Crystal & Space group & System & Method & Remark & Largest single-site spin moment (m_max) [μ_B] & experiment \\
\hline
ilmenite NiTiO3 & - & uniaxial [0001] strain of -1% & SCAN+rVV10 & not the ground state & 1.663 & unstrained NiTiO3 (ilmenite, R-3): ordered moment 2.25 μB (for Ni) \\
orthorhombic Ag1 C8 Cu1 N8 Ni2 & Amm2 & - & rev-vdW-DF2+U & - & 0.696 & - \\